Simulation summary

Compound & Space group & Case & Theory & Remark & Result \\
\hline
tetragonal Ta$_{5}$Se$_{2}$ & #139 & - & optB86b-vdW & - & magnetic moment 0.0 μB/atom \\
monoclinic Rh$_{2}$Nb$_{4}$Te$_{13}$ & #12 & - & r2SCAN+rVV10 & - & exfoliation energy 21.5 meV Å⁻²; exfoliation energy E$_{exf}$ (dispersion term omitted) 4.93 meV Å⁻² \\
TiV2N & P4/nmm & (001) surface & DFT (r2SCAN) & - & non-dissociative H$_{2}$O adsorption energy with the r2SCAN functional -0.60 eV \\
cubic Zn$_{2}$Zr$_{4}$N & #227 & (111) face & the study of adsorption in HSE06+D4 (starting from r2SCAN's structures) & on one of two sides that nearly tie & OH adsorption energy (HSE06+D4) -2.70 eV; difference in adsorption energies (H minus OH) at the HSE06-D4 level 1.15 eV \\